With DD-RSH-CAM, we obtain for Sn at the Al position (Sn_Al) in ordered In0.25Al0.75P (P-43m) (chemically ordered alloy) (remark: this method missed its lab check on levels) a zero-phonon line for hole capture in charge state 0 of 2.36 eV, a reorganization energy for hole capture by the q = 0 defect of 0.21 eV, a mean phonon energy of the q → q + 1 hole-capture transition with q = 0 of 38 meV, a Huang–Rhys factor S (lower bound, hole capture, q = 0) of 5.4, a classical barrier ΔE_b for non-radiative hole capture in the 0 charge state of 5.65 eV and a PL peak position for radiative hole capture by the 0 charge state of 2.16 eV.